Computed values

orthorhombic Mg6Pd3Ga (Cmc21, No. 36) was studied in r2SCAN meta-GGA, where its mean Bader basin volume (Mg) equals 7.1 Å³, its mean Bader basin volume (Pd) equals 34.9 Å³ and its mean Bader basin volume (Ga) equals 31.6 Å³.